Simulation summary

| Crystal | Case | Method | Remark | Quadrupole coupling C_Q of ⁷¹Ga [MHz] |
|---|---|---|---|---|
| low-density amorphous structure of InGaZnO4 at 5.24 grams per cubic centimetre | Ga atom (bonded to 4 O; 3.16 Å from the defect) at an O vacancy holding one H (charge -1; as H on metal; the missing O was bonded to 2 Ga and 1 Zn; nearest metals Ga at 2.0 Å, Ga at 2.2 Å, In at 2.6 Å, Zn at 2.6 Å and Ga at 3.3 Å) | LAK on r2SCAN geometries | such values missed their lab check; a learned potential made the glass; it may ionize in a larger cell; metals trap two of the electrons, and in HSE06 such forms are almost never as stable as charge +1; the sign means little, as η is near 1 | 16.7 |